Calculated properties

According to r2SCAN+rVV10, La4Bi2SbN2 in C2/m, #12 has a N 2p partial density of states at the Fermi level per eV per N atom of 0.018. According to r2SCAN, Pd6InAs in P4/mmm has a Pd 4d partial density of states at the Fermi level per eV per Pd atom of 0.31, an In 5s partial density of states at the Fermi level per eV per In atom of 0.076, an In 5p partial density of states at the Fermi level per eV per In atom of 0.059, an As 4s partial density of states at the Fermi level per eV per As atom of 0.003 and an As 4p partial density of states at the Fermi level per eV per As atom of 0.20.